Relaxed structures from a DFT study of interstitial Co in Ga3AlP4 (P-43m)

They can include metastable forms and reference structures, such as a clean host or a free molecule. Learned potentials proposed many of the starting structures, and made any amorphous part.

A periodic cell (Al6CoGa18P24, charge +1, atomic moments summing to 1.9 μB), relaxed in r2SCAN with forces of up to 0.17 eV/Å left:
49
Lattice="-5.4595 -5.4595 5.4595 -5.4595 5.4595 5.4595 -5.4595 0 -10.9189" pbc="T T T"
P -6.829 1.373 -6.865
Ga -8.214 -2.767 -5.532
Al -5.453 0.008 -5.542
Ga -8.184 2.726 -5.494
P -9.548 -4.097 -4.121
P -6.833 -1.377 -4.142
P -9.554 1.372 -4.133
Ga -10.918 -2.733 -2.766
Ga -8.247 -0.011 -2.769
Co -5.484 -0.025 -2.8
Ga -2.655 -0.011 -2.76
Ga -10.916 2.726 -2.763
P -9.562 -1.376 -1.387
P -4.066 -1.379 -1.387
P -12.272 1.356 -1.405
P -6.819 1.364 -1.384
P -9.546 4.084 -1.405
Ga -8.148 -2.706 -0.055
Al -10.923 -0.003 -0.03
Al -5.447 0.003 0.014
Ga -8.204 2.748 -0.01
P -9.535 -4.089 1.32
P -12.289 -1.365 1.33
P -6.81 -1.373 1.345
P -9.536 1.348 1.326
P -4.072 1.37 1.339
P -6.796 4.083 1.323
Ga -10.905 -2.678 2.697
Ga -5.441 -2.733 2.703
Ga -13.646 -0.003 2.697
Ga -8.173 -0.004 2.704
Ga -2.719 -0.006 2.697
Ga -10.895 2.673 2.706
Ga -5.439 2.727 2.703
P -6.805 -4.089 4.07
P -9.531 -1.363 4.071
P -4.089 -1.357 4.06
P -12.28 1.353 4.069
P -6.809 1.364 4.057
Ga -8.175 -2.733 5.431
Al -10.898 0.001 5.428
Al -5.456 -0.004 5.43
Ga -8.147 2.694 5.468
P -6.816 -1.369 6.79
P -9.546 1.356 6.805
P -6.81 4.098 6.797
Ga -8.178 -0.015 8.158
P -9.542 -1.367 9.526
Al -10.906 -0.005 10.887

A periodic cell (Al6CoGa18P24, atomic moments summing to 1.1 μB), relaxed in r2SCAN with forces of up to 0.14 eV/Å left:
49
Lattice="-5.4595 -5.4595 5.4595 -5.4595 5.4595 5.4595 -5.4595 0 -10.9189" pbc="T T T"
Ga -8.168 -0.005 -8.201
P -6.812 1.363 -6.832
Ga -8.174 -2.698 -5.469
Al -10.9 0.002 -5.47
Al -5.449 0 -5.467
Ga -8.174 2.732 -5.477
P -9.516 -4.11 -4.113
P -12.257 -1.378 -4.116
P -6.803 -1.362 -4.095
P -9.534 1.367 -4.106
P -12.259 4.092 -4.107
Ga -10.908 2.716 -2.75
Ga -10.904 -2.742 -2.736
Ga -8.181 -0.002 -2.736
Ga -2.699 -0.006 -2.735
Ga -5.428 2.682 -2.728
P -9.55 -1.366 -1.375
P -4.075 -1.365 -1.379
P -6.818 1.35 -1.364
P -12.286 1.351 -1.367
P -9.557 4.08 -1.368
Ga -8.178 -2.721 -0.012
Co -13.616 -0.153 -0.012
Al -16.345 -0.01 -0.016
Al -10.912 -0.01 0.004
Al -5.443 -0.011 -0.01
Ga -8.175 2.731 -0.009
P -9.523 -4.109 1.347
P -9.541 1.367 1.35
P -4.069 1.353 1.344
P -12.245 -1.366 1.4
P -6.813 -1.363 1.357
P -6.808 4.093 1.35
Ga -5.455 -2.73 2.722
Ga -8.187 -0.004 2.717
Ga -10.896 2.729 2.718
Ga -5.467 2.682 2.7
Ga -13.626 -0.011 2.767
P -4.105 4.082 4.035
P -6.801 -4.098 4.091
P -9.546 -1.367 4.085
P -4.088 -1.361 4.075
P -12.262 1.378 4.089
P -6.825 1.351 4.092
Ga -8.174 -2.731 5.441
Al -10.903 -0.002 5.451
Ga -8.174 2.735 5.452
P -9.544 1.375 6.814
Ga -8.18 -0.015 8.139

A periodic cell (Al6CoGa18P24, atomic moments summing to 1.1 μB), relaxed in r2SCAN with forces of up to 0.14 eV/Å left:
49
Lattice="-5.4595 -5.4595 5.4595 -5.4595 5.4595 5.4595 -5.4595 0 -10.9189" pbc="T T T"
Co -5.157 -0.223 -8.366
P -6.828 1.341 -6.849
Ga -8.154 -2.708 -5.487
Ga -8.193 2.728 -5.458
Al -5.45 0.011 -5.446
P -9.587 -4.017 -4.127
P -6.834 -1.344 -4.086
P -9.555 1.356 -4.102
Ga -10.938 -2.685 -2.73
Ga -5.467 -2.711 -2.729
Ga -8.205 0.002 -2.722
Ga -2.753 0.017 -2.728
Ga -10.902 2.689 -2.738
P -6.838 -4.073 -1.366
P -4.106 -1.35 -1.361
P -12.291 1.358 -1.37
P -6.827 1.367 -1.369
P -9.57 -1.347 -1.349
P -9.573 4.047 -1.286
Ga -8.201 -2.715 0.005
Al -10.932 0.016 0.015
Al -5.469 0.009 0.004
Ga -8.156 2.706 0.032
P -9.565 -4.068 1.37
P -12.3 -1.356 1.372
P -6.837 -1.348 1.368
P -1.397 -1.342 1.392
P -9.565 1.37 1.383
P -4.13 1.396 1.364
P -6.832 4.118 1.378
Ga -10.928 -2.714 2.735
Ga -5.484 -2.719 2.739
Ga -13.651 0.007 2.737
Ga -8.204 0.004 2.742
Ga -2.8 0.009 2.721
Ga -5.477 2.755 2.741
P -6.853 -4.078 4.097
P -9.573 -1.352 4.106
P -4.126 -1.36 4.114
P -6.828 1.373 4.096
P -4.113 4.104 4.115
Al -5.474 -5.434 5.457
Ga -8.206 -2.716 5.468
Al -10.936 0.02 5.463
Al -5.484 0.005 5.472
Ga -8.197 2.733 5.456
P -6.863 -1.338 6.837
P -9.577 1.385 6.831
Ga -8.229 0.016 8.201

A periodic cell (Al6CoGa18P24, charge -1), relaxed in r2SCAN with forces of up to 0.19 eV/Å left:
49
Lattice="-5.4595 -5.4595 5.4595 -5.4595 5.4595 5.4595 -5.4595 0 -10.9189" pbc="T T T"
P -9.579 -1.364 -6.797
P -6.847 1.373 -6.802
Ga -8.2 -2.723 -5.44
Al -5.472 0.017 -5.436
Ga -8.195 2.75 -5.43
P -9.571 -4.087 -4.075
P -12.299 -1.354 -4.061
P -6.829 -1.365 -4.08
P -9.583 1.383 -4.087
P -4.11 1.376 -4.07
Ga -10.935 -2.726 -2.699
Ga -5.467 -2.73 -2.701
Ga -8.229 -0.006 -2.735
Ga -2.752 -0.008 -2.715
Ga -10.932 2.747 -2.708
Ga -5.486 2.732 -2.699
P -6.871 1.325 -1.372
P -6.838 -4.093 -1.343
P -9.57 -1.369 -1.336
P -4.115 -1.357 -1.332
P -15.019 -1.349 -1.334
P -12.293 1.373 -1.346
P -9.566 4.107 -1.339
Co -5.595 2.818 -0.203
Ga -8.19 -2.724 0.029
Al -10.925 0.012 0.026
Al -5.486 0.039 -0.002
Al -0.022 0.011 0.019
Ga -8.177 2.743 0.001
P -6.819 -1.352 1.377
P -1.386 -1.356 1.384
P -12.29 -1.35 1.393
P -9.559 1.388 1.374
P -4.131 1.394 1.377
P -6.817 4.088 1.408
Ga -5.485 -2.733 2.75
Ga -8.212 -0.002 2.726
Ga -2.765 0.012 2.741
Ga -13.66 0.009 2.753
Ga -5.474 2.728 2.782
P -6.853 -4.094 4.117
P -9.541 -1.346 4.113
P -6.86 1.36 4.12
Ga -8.215 -2.704 5.475
Al -10.943 -0.034 5.462
Al -5.49 0.007 5.477
Ga -8.221 2.727 5.49
P -9.587 1.354 6.842
Ga -8.209 0.015 8.207

A periodic cell (Al6CoGa18P24, charge -1), relaxed in r2SCAN with forces of up to 0.17 eV/Å left:
49
Lattice="-5.4595 -5.4595 5.4595 -5.4595 5.4595 5.4595 -5.4595 0 -10.9189" pbc="T T T"
P -6.834 -1.32 -9.512
Ga -8.198 0.046 -8.157
P -6.824 1.405 -6.788
Ga -8.225 -2.696 -5.457
Al -5.462 0.029 -5.428
Ga -8.182 2.773 -5.423
P -9.575 -4.074 -4.089
P -12.287 -1.316 -4.078
P -6.86 -1.334 -4.097
P -9.563 1.408 -4.073
P -4.084 1.367 -4.051
Ga -10.932 -2.699 -2.72
Ga -5.504 -2.704 -2.724
Ga -13.646 0.047 -2.711
Ga -8.204 0.026 -2.711
Ga -10.93 2.774 -2.709
Ga -2.703 0.044 -2.65
P -4.163 -1.373 -1.351
P -6.832 1.377 -1.35
P -6.843 -4.084 -1.349
P -14.989 -1.32 -1.337
P -9.568 -1.346 -1.349
P -12.291 1.408 -1.343
P -9.573 4.128 -1.348
Ga -8.201 -2.722 0.018
Al -10.929 0.029 0.018
Al -5.444 0.03 0.015
Al -0.03 0.016 -0.001
Ga -8.195 2.761 0.006
P -6.838 4.111 1.347
P -12.282 -1.333 1.402
P -6.837 -1.336 1.36
P -9.565 1.399 1.381
P -4.102 1.404 1.393
Ga -5.465 -2.686 2.725
Ga -13.669 0.029 2.748
Ga -8.206 0.007 2.743
Ga -10.917 -2.718 2.757
Ga -5.436 2.79 2.765
Co -7.818 3.148 3.112
P -6.818 -4.019 4.129
P -9.58 -1.335 4.123
P -4.119 -1.318 4.105
P -6.842 1.37 4.093
Ga -8.205 -2.681 5.491
Al -10.943 0.026 5.505
Al -5.481 0.07 5.464
Ga -8.181 2.784 5.501
P -9.554 1.398 6.836

A periodic cell (Al6CoGa18P24, charge -2, atomic moments summing to 0.4 μB), relaxed in r2SCAN with forces of up to 0.12 eV/Å left:
49
Lattice="-5.4595 -5.4595 5.4595 -5.4595 5.4595 5.4595 -5.4595 0 -10.9189" pbc="T T T"
Ga -8.156 0.022 -8.185
P -9.525 -1.353 -6.818
P -6.791 1.376 -6.818
Ga -8.151 -2.712 -5.451
Al -10.891 0.023 -5.455
Al -5.42 0.005 -5.453
Ga -8.134 2.748 -5.427
P -9.526 -4.064 -4.097
P -12.254 -1.353 -4.096
P -6.795 -1.337 -4.082
P -9.528 1.371 -4.086
P -12.238 4.106 -4.087
Ga -10.891 -2.709 -2.719
Ga -13.617 0.024 -2.724
Ga -8.173 0.002 -2.703
Ga -2.684 0.014 -2.74
Ga -10.887 2.726 -2.712
Ga -5.42 2.694 -2.735
P -6.825 -4.063 -1.361
P -14.973 -1.358 -1.35
P -4.053 -1.326 -1.353
P -6.798 1.362 -1.356
P -9.525 4.116 -1.371
P -9.561 -1.326 -1.336
P -12.252 1.37 -1.339
Ga -8.153 -2.677 -0.002
Al -16.342 0.023 0.001
Al -5.438 0.01 0.012
Ga -8.108 2.812 -0.012
Al -10.87 0.061 0.083
P -9.499 -4.093 1.343
P -9.44 1.434 1.307
P -12.219 -1.333 1.417
P -6.801 -1.333 1.389
P -4.063 1.38 1.37
P -6.74 4.153 1.357
Ga -5.426 -2.717 2.723
Ga -13.616 0.036 2.737
Ga -8.183 0.049 2.738
Ga -5.421 2.749 2.734
Ga -10.856 2.769 2.719
Co -10.748 0.343 2.752
P -6.784 -4.081 4.095
P -9.559 -1.353 4.063
P -6.788 1.392 4.101
Ga -8.172 -2.705 5.44
Al -10.878 0.054 5.399
Ga -8.15 2.751 5.463
P -9.516 1.385 6.817

A periodic cell (Al6CoGa18P24, charge +1, atomic moments summing to 1.9 μB), relaxed in r2SCAN:
49
Lattice="-5.4595 -5.4595 5.4595 -5.4595 5.4595 5.4595 -5.4595 0 -10.9189" pbc="T T T"
P -6.827 1.344 -6.849
Ga -8.196 -2.682 -5.476
Al -5.468 -0.01 -5.468
Ga -8.2 2.663 -5.475
P -9.58 -4.098 -4.105
P -6.823 -1.371 -4.098
P -9.572 1.345 -4.096
P -4.093 1.344 -4.113
Ga -10.905 2.748 -2.768
Ga -10.953 -2.71 -2.718
Ga -8.193 -0.012 -2.74
Ga -2.739 -0.024 -2.744
Ga -5.433 2.682 -2.717
P -9.547 -1.384 -1.377
P -4.107 -1.374 -1.379
P -12.278 1.358 -1.386
P -6.837 1.352 -1.376
P -9.563 4.078 -1.366
Ga -8.189 -2.745 -0.004
Co -13.66 -0.012 -0.01
Al -10.874 -0.012 -0.007
Al -5.469 -0.015 -0.014
Al -0.066 -0.011 -0.021
Ga -8.193 2.713 -0.009
P -4.1 1.353 1.346
P -6.832 4.084 1.346
P -12.28 -1.389 1.361
P -6.83 -1.375 1.351
P -9.552 1.36 1.366
Ga -5.473 -2.74 2.71
Ga -8.198 -0.024 2.717
Ga -2.744 -0.012 2.71
Ga -10.922 2.719 2.719
Ga -5.506 2.681 2.686
Ga -13.655 -0.008 2.769
P -6.843 -4.098 4.065
P -9.565 -1.375 4.085
P -4.113 -1.371 4.069
P -6.843 1.343 4.086
P -12.283 1.363 4.083
P -4.119 4.071 4.069
Ga -8.202 -2.746 5.44
Al -10.93 -0.014 5.444
Al -5.469 -0.01 5.44
Ga -8.207 2.714 5.434
P -6.832 -1.381 6.797
P -9.574 1.362 6.804
P -6.85 4.073 6.809
Ga -8.204 -0.01 8.118

A periodic cell (Al6CoGa18P24, charge -1), relaxed in r2SCAN:
49
Lattice="-5.4595 -5.4595 5.4595 -5.4595 5.4595 5.4595 -5.4595 0 -10.9189" pbc="T T T"
Ga -8.177 -0.007 -8.191
P -6.828 1.37 -6.822
Ga -8.186 -2.743 -5.461
Al -10.909 -0.002 -5.457
Al -5.461 -0.003 -5.466
Ga -8.185 2.742 -5.462
P -9.564 -4.085 -4.089
P -12.277 -1.362 -4.09
P -6.821 -1.368 -4.097
P -9.549 1.374 -4.099
P -4.089 1.357 -4.1
Ga -10.912 -2.726 -2.718
Ga -13.649 -0.002 -2.719
Ga -8.198 -0.006 -2.736
Ga -2.716 0.002 -2.733
Ga -10.926 2.731 -2.738
Ga -5.462 2.712 -2.721
P -9.562 -1.35 -1.353
P -4.085 -1.365 -1.368
P -12.275 1.365 -1.375
P -6.834 1.351 -1.355
P -9.553 4.099 -1.378
Ga -8.193 -2.728 -0.012
Al -16.329 0.004 -0.007
Co -13.638 -0.012 0.013
Al -10.962 0.001 0.005
Al -5.456 -0.008 -0.002
Ga -8.2 2.735 -0.007
P -12.263 -1.38 1.378
P -6.828 -1.365 1.364
P -9.563 1.364 1.355
P -4.079 1.354 1.351
P -6.82 4.094 1.354
Ga -5.461 -2.728 2.731
Ga -13.642 0 2.706
Ga -8.198 0.004 2.725
Ga -10.914 2.732 2.725
Ga -5.452 2.714 2.72
P -6.81 -4.099 4.099
P -9.551 -1.364 4.098
P -4.09 -1.369 4.091
P -12.282 1.368 4.083
P -6.824 1.356 4.096
P -4.103 4.087 4.077
Ga -8.172 -2.725 5.459
Al -10.916 0.008 5.456
Ga -8.18 2.732 5.466
P -9.554 1.37 6.829
P -6.809 4.108 6.807

A periodic cell (Al6CoGa18P24, charge -2, atomic moments summing to 0.5 μB), relaxed in r2SCAN:
49
Lattice="-5.4595 -5.4595 5.4595 -5.4595 5.4595 5.4595 -5.4595 0 -10.9189" pbc="T T T"
Ga -8.169 -0.012 -8.193
P -6.821 1.365 -6.828
Ga -8.185 -2.734 -5.464
Al -10.91 -0.004 -5.45
Al -5.461 -0.004 -5.472
Ga -8.184 2.744 -5.464
P -9.562 -4.073 -4.089
P -12.283 -1.352 -4.085
P -6.82 -1.359 -4.094
P -9.549 1.368 -4.098
P -4.085 1.351 -4.096
Ga -10.912 -2.71 -2.718
Ga -13.647 0.004 -2.709
Ga -8.205 -0.011 -2.732
Ga -2.711 0.001 -2.731
Ga -10.922 2.747 -2.744
Ga -5.467 2.701 -2.722
P -4.084 -1.373 -1.367
P -6.832 1.344 -1.351
P -12.27 1.38 -1.379
P -9.549 4.109 -1.381
P -9.57 -1.345 -1.342
Ga -8.195 -2.735 -0.008
Al -16.313 0.006 -0.006
Co -13.639 0.028 0.001
Al -10.977 0.005 0.002
Al -5.456 -0.009 -0.001
Ga -8.199 2.726 -0.008
P -12.273 -1.382 1.371
P -6.828 -1.372 1.361
P -4.083 1.347 1.35
P -9.569 1.363 1.356
P -6.818 4.078 1.353
Ga -5.462 -2.731 2.731
Ga -13.643 0.006 2.697
Ga -8.202 0.003 2.725
Ga -10.913 2.729 2.727
Ga -5.448 2.703 2.722
P -6.807 -4.099 4.101
P -9.553 -1.38 4.099
P -4.093 -1.359 4.09
P -6.83 1.349 4.095
P -12.279 1.367 4.087
P -4.096 4.082 4.084
Ga -8.175 -2.734 5.462
Al -10.917 0.003 5.457
Ga -8.18 2.724 5.465
P -9.558 1.369 6.829
P -6.803 4.114 6.797

A periodic cell (Al12CoGa36P48, charge +1, atomic moments summing to 1.9 μB), relaxed in r2SCAN:
97
Lattice="5.4595 10.9189 5.4595 5.4595 5.4595 -10.9189 -5.4595 10.9189 -5.4595" pbc="T T T"
Ga 2.723 16.384 -13.634
P 4.094 12.276 -12.277
P 1.365 15.007 -12.283
Ga 2.743 13.655 -10.914
Al 0.014 16.388 -10.932
Ga 2.736 19.105 -10.917
P 4.137 9.511 -9.594
P 6.822 12.288 -9.554
P 4.103 15.02 -9.564
P -1.408 15.051 -9.597
P 1.367 17.74 -9.554
P 4.095 20.471 -9.557
P 6.815 23.194 -9.553
P 1.364 12.28 -9.546
Ga 2.812 10.846 -8.263
Ga -0.072 13.722 -8.267
Ga 2.735 5.461 -8.195
Ga 5.484 8.171 -8.181
Ga 5.457 13.659 -8.199
Ga 2.744 16.373 -8.201
Ga 0.005 19.103 -8.188
Ga 5.46 19.103 -8.196
Ga 2.73 21.827 -8.191
Ga 5.456 24.564 -8.191
P 4.096 6.827 -6.826
P 1.364 9.583 -6.823
P 6.83 9.556 -6.828
P -1.332 12.275 -6.822
Co 1.375 12.297 -6.846
P 4.091 12.281 -6.821
P 1.369 14.999 -6.828
P 6.827 15.012 -6.831
P 4.096 17.74 -6.828
P 1.367 20.466 -6.827
P 6.825 20.472 -6.828
P 4.098 23.196 -6.825
Ga 2.741 8.194 -5.452
Al 5.464 10.902 -5.45
Ga 8.191 13.647 -5.462
Ga -2.717 13.651 -5.453
Al -0.004 16.367 -5.452
Al 5.478 16.39 -5.474
Ga 2.73 19.101 -5.465
Ga 8.184 19.088 -5.483
Al 5.453 21.822 -5.46
Al -0.064 10.847 -5.392
Ga 2.809 13.717 -5.385
P 1.36 6.829 -4.105
P -1.403 9.512 -4.056
P 4.099 9.551 -4.094
P -4.088 12.275 -4.106
P 1.363 12.276 -4.125
P 6.827 12.28 -4.101
P -1.368 15.016 -4.095
P 9.554 15.013 -4.097
P 4.137 15.051 -4.054
P 1.363 17.742 -4.103
P 6.826 17.751 -4.094
P 4.092 20.469 -4.1
Ga 2.719 5.478 -2.721
Ga 0.009 8.174 -2.713
Ga 2.741 10.908 -2.733
Ga 5.479 13.631 -2.715
Ga -0.005 13.654 -2.74
Ga 2.719 16.396 -2.715
Ga -0.004 19.102 -2.732
Ga 5.453 19.114 -2.737
Ga 2.734 21.826 -2.739
P 1.374 4.088 -1.37
P 4.104 6.821 -1.363
P 1.369 9.555 -1.368
P -1.356 12.285 -1.369
P 4.098 12.279 -1.365
P 1.364 15.008 -1.372
P 6.827 15.022 -1.371
P -1.364 17.74 -1.363
P 4.104 17.749 -1.36
P 1.368 20.471 -1.371
Al 0.021 5.464 -0.011
Ga 2.736 8.188 0.002
Al 0.011 10.923 -0.005
Al 5.462 10.905 -0.002
Ga 2.733 13.647 -0.004
Ga 8.174 13.633 -0.021
Al -0.002 16.369 -0.003
Al 5.458 16.371 0.001
Ga 2.712 19.089 -0.005
Al 0.001 21.828 -0.004
P 4.095 9.552 1.364
P 1.369 12.287 1.357
P 6.826 12.279 1.36
P 4.094 15.011 1.364
Ga 2.731 5.465 2.729
Ga 2.732 10.919 2.722
Ga 5.464 13.645 2.723
Ga 2.731 16.375 2.728
P 4.105 12.277 4.086

A periodic cell (Al12CoGa36P48, charge -1), relaxed in r2SCAN with forces of up to 0.11 eV/Å left:
97
Lattice="5.4595 10.9189 5.4595 5.4595 5.4595 -10.9189 -5.4595 10.9189 -5.4595" pbc="T T T"
P 1.285 17.779 -14.975
Ga 2.732 10.921 -13.644
Ga 0.001 13.654 -13.647
Ga 2.73 16.413 -13.643
Ga 2.735 21.848 -13.639
P 4.088 12.279 -12.263
P 1.372 15.022 -12.298
P 4.096 17.754 -12.267
P 4.1 23.21 -12.272
Ga 2.747 8.182 -10.914
Al 0.004 10.917 -10.905
Al 5.461 10.905 -10.915
Ga -2.727 13.649 -10.912
Ga 2.709 13.648 -10.918
Al 0.002 16.372 -10.929
Al 5.454 16.387 -10.911
Ga 2.735 19.113 -10.909
Al 5.459 21.836 -10.913
P 6.82 12.285 -9.554
P 4.087 15.014 -9.556
P 1.359 17.745 -9.558
P 6.815 23.198 -9.55
P 4.094 9.562 -9.542
P 1.341 12.298 -9.533
P -1.368 15.023 -9.55
P 6.822 17.747 -9.546
P 4.095 20.48 -9.541
Ga 2.743 5.464 -8.191
Ga 0.006 8.188 -8.185
Ga 2.71 10.917 -8.185
Ga 5.453 13.647 -8.187
Ga -0.028 13.654 -8.15
Ga 2.725 16.377 -8.187
Ga 8.197 16.386 -8.18
Ga 5.462 19.112 -8.178
Ga 2.728 21.845 -8.181
Ga 5.459 8.216 -8.149
P 4.09 6.833 -6.81
P 1.345 9.566 -6.816
P 6.83 9.579 -6.798
P -1.383 12.261 -6.842
P 4.088 12.283 -6.819
P 1.361 15.023 -6.811
P 6.825 15.013 -6.824
P 4.095 17.74 -6.823
P 1.361 20.473 -6.825
P 6.831 20.476 -6.814
P 4.101 23.203 -6.816
Al 0.005 5.463 -5.452
Ga -2.715 8.169 -5.451
Ga 2.707 8.194 -5.459
Ga 2.725 13.646 -5.451
Al 5.462 16.375 -5.457
Ga 2.731 19.104 -5.458
Al -5.413 10.931 -5.434
Al -0.035 10.928 -5.447
Al 5.453 10.927 -5.443
Ga -2.737 13.653 -5.415
Ga 8.195 13.653 -5.448
Al -0.005 16.383 -5.445
Co -2.563 11.236 -5.153
P 1.348 6.84 -4.086
P -1.376 9.542 -4.116
P 4.082 9.558 -4.09
P 1.355 12.287 -4.098
P 6.817 12.294 -4.087
P -1.367 15.029 -4.083
P 4.093 15.016 -4.094
P 9.562 15.017 -4.098
P 6.826 17.742 -4.099
P 1.361 17.751 -4.091
P 4.099 20.459 -4.104
Ga 0.007 2.727 -2.717
Ga 2.716 5.462 -2.733
Ga -0.028 8.208 -2.717
Ga 5.451 8.187 -2.73
Ga 2.719 10.93 -2.729
Ga -0.008 13.646 -2.731
Ga 5.461 13.659 -2.72
Ga 2.731 16.382 -2.728
Ga 0.011 19.128 -2.71
Ga 2.741 21.839 -2.747
P 1.375 4.091 -1.357
P 4.089 6.823 -1.361
P 1.358 9.566 -1.358
P 4.095 12.288 -1.362
P 1.363 15.017 -1.365
P 6.831 15.023 -1.36
P 4.104 17.733 -1.372
P 1.4 20.489 -1.349
Ga 2.725 8.193 0.002
Al 5.455 10.919 0.002
Ga 2.728 13.65 0.005
P 4.092 9.557 1.368
P 6.814 12.286 1.357
P 4.098 15.014 1.369
P 4.112 12.273 4.103

A periodic cell (Al12CoGa36P48, atomic moments summing to 1.1 μB), relaxed in r2SCAN:
97
Lattice="5.4595 10.9189 5.4595 5.4595 5.4595 -10.9189 -5.4595 10.9189 -5.4595" pbc="T T T"
P 1.362 17.753 -15.004
Ga 2.732 16.374 -13.619
P 4.09 12.273 -12.271
P 1.353 15.01 -12.287
Al 5.459 10.913 -10.912
Ga 2.726 13.652 -10.92
Al -0.001 16.378 -10.92
Ga 2.734 19.104 -10.919
P 4.09 9.552 -9.557
P 1.364 12.281 -9.559
P -1.376 15.022 -9.558
P 4.092 15.016 -9.555
P 1.362 17.744 -9.558
P 4.093 20.474 -9.555
P 6.81 23.208 -9.55
Ga 2.733 5.459 -8.194
Ga 0.011 8.188 -8.192
Ga 5.456 8.207 -8.174
Ga 2.727 10.918 -8.185
Ga 5.459 13.648 -8.189
Ga 0.007 13.661 -8.208
Ga 2.728 16.38 -8.188
Ga 8.193 16.385 -8.183
Ga 5.458 19.106 -8.19
Ga 2.729 21.839 -8.189
Ga 5.446 24.565 -8.185
P 4.098 6.824 -6.827
P 1.354 9.561 -6.824
P 6.833 9.564 -6.817
P -1.363 12.303 -6.837
P 4.097 12.283 -6.822
P 1.365 15.01 -6.823
P 6.825 15.016 -6.827
P 4.096 17.743 -6.822
P 1.365 20.474 -6.825
P 6.824 20.475 -6.83
P 4.091 23.198 -6.815
Al 0.003 5.457 -5.462
Ga 2.729 8.195 -5.467
Al -5.436 10.91 -5.454
Co -2.72 10.934 -5.462
Al -0.023 10.921 -5.462
Al 5.459 10.92 -5.454
Ga 2.728 13.643 -5.455
Ga -2.726 13.684 -5.46
Ga 8.192 13.652 -5.458
Al -0.001 16.37 -5.46
Al 5.46 16.375 -5.459
Ga 2.734 19.111 -5.457
Ga 8.193 19.104 -5.468
Al 5.462 21.833 -5.46
P 1.367 6.826 -4.104
P -1.36 9.544 -4.084
P 4.091 9.556 -4.093
P 1.352 12.28 -4.103
P 6.824 12.287 -4.096
P -1.357 15.012 -4.084
P 4.092 15.015 -4.094
P 9.56 15.016 -4.096
P 1.37 17.736 -4.106
P 6.827 17.743 -4.103
P 4.104 20.471 -4.092
Ga 2.727 21.838 -2.759
Ga -2.732 5.463 -2.733
Ga 2.725 5.463 -2.726
Ga 0.007 8.166 -2.712
Ga 5.458 8.188 -2.728
Ga 2.726 10.926 -2.734
Ga 0.011 13.646 -2.727
Ga 5.459 13.648 -2.729
Ga 2.734 16.383 -2.727
Ga -0.005 19.092 -2.747
P 1.353 4.095 -1.372
P 4.096 6.823 -1.36
P 1.363 9.559 -1.368
P -1.354 12.285 -1.365
P 4.097 12.282 -1.364
P 1.368 15.018 -1.364
P 6.826 15.016 -1.369
P -1.362 17.744 -1.36
P 4.108 17.748 -1.368
P 1.362 20.465 -1.381
Ga 2.73 8.192 0
Al 0.003 10.917 0.004
Al 5.46 10.918 -0.001
Ga 2.731 13.647 -0.001
Ga 8.184 13.648 0.001
Al 0 16.376 0.001
Ga 2.727 19.078 0
P 1.364 6.826 1.362
P 4.094 9.56 1.365
P 1.365 12.285 1.364
P 6.812 12.291 1.364
P 4.092 15.019 1.361
Ga 2.733 5.463 2.73
Ga 5.448 13.648 2.729
P 4.111 12.275 4.104

A periodic cell (Al12CoGa36P48, charge +2, atomic moments summing to 2.6 μB), relaxed in r2SCAN:
97
Lattice="5.4595 10.9189 5.4595 5.4595 5.4595 -10.9189 -5.4595 10.9189 -5.4595" pbc="T T T"
P 1.355 17.75 -15.003
Ga 2.719 16.398 -13.559
P 4.091 12.276 -12.283
P 1.355 14.996 -12.274
P 4.098 23.204 -12.277
Al 5.462 10.929 -10.904
Ga 2.74 13.651 -10.909
Al 0.009 16.392 -10.918
Al 5.466 16.368 -10.898
Ga 2.73 19.107 -10.908
P 4.072 9.567 -9.564
P 1.354 12.279 -9.553
P -1.376 15.022 -9.563
P 1.365 17.742 -9.552
P 6.822 17.747 -9.553
P 4.091 20.472 -9.554
P 4.089 15.01 -9.544
P 6.807 23.188 -9.546
Ga 5.416 8.26 -8.153
Ga 2.729 10.936 -8.177
Ga 8.184 10.936 -8.186
Ga 0.054 13.725 -8.224
Ga 5.459 13.65 -8.182
Ga 2.741 16.393 -8.188
Ga 8.176 16.379 -8.189
Ga 0.004 19.108 -8.189
Ga 5.455 19.107 -8.192
Ga 2.726 21.836 -8.193
Ga 8.188 21.829 -8.186
Ga 5.453 24.563 -8.189
P 4.096 6.82 -6.832
P 1.374 9.537 -6.834
P 6.838 9.56 -6.817
P -1.351 12.291 -6.833
P 4.101 12.282 -6.819
P 1.383 15.025 -6.807
P 6.82 15.018 -6.824
P 4.099 17.748 -6.817
P 9.544 17.754 -6.832
P 1.365 20.471 -6.827
P 6.818 20.473 -6.826
P 4.091 23.202 -6.828
Al 0.078 10.924 -5.462
Ga 2.744 13.647 -5.454
Ga 8.177 13.648 -5.466
Ga -2.722 13.748 -5.458
Al 0.002 16.389 -5.462
Al 5.454 16.375 -5.457
Al 10.843 16.382 -5.456
Ga 2.722 19.103 -5.47
Ga 8.173 19.109 -5.458
Al 5.454 21.839 -5.468
Ga 2.741 8.193 -5.449
Co -2.728 10.933 -5.448
Al 5.462 10.926 -5.449
P 1.367 6.815 -4.101
P -1.366 9.541 -4.088
P 4.101 9.553 -4.096
P 1.372 12.29 -4.083
P 6.829 12.289 -4.094
P -1.351 15.024 -4.076
P 4.094 15.013 -4.091
P 9.541 15.003 -4.087
P 1.367 17.741 -4.094
P 6.818 17.745 -4.096
P 4.095 20.46 -4.101
Ga -0.038 19.081 -2.771
Ga 2.744 21.862 -2.81
Ga 2.742 5.473 -2.723
Ga 0.05 8.162 -2.686
Ga 2.743 10.917 -2.729
Ga 0.007 13.646 -2.721
Ga 5.457 13.646 -2.731
Ga 2.725 16.369 -2.732
Ga 8.178 16.382 -2.731
Ga 5.458 19.103 -2.731
P 1.352 4.105 -1.376
P 4.099 6.829 -1.36
P 1.377 9.566 -1.357
P 4.095 12.285 -1.367
P 1.365 15.011 -1.367
P 6.824 15.011 -1.37
P 4.107 17.727 -1.372
P 1.361 20.464 -1.361
P -1.346 12.286 -1.346
Ga 2.733 8.186 0.004
Al 5.454 10.911 -0.016
Ga 2.727 13.642 -0.002
Ga 8.19 13.649 -0.011
Al -0.007 16.362 -0.006
Al 5.461 16.36 0.006
Ga 2.731 19.018 0.004
P 1.365 6.831 1.367
P 4.087 9.568 1.361
P 6.806 12.293 1.352
P 4.087 15.009 1.366
Ga 5.452 13.649 2.727
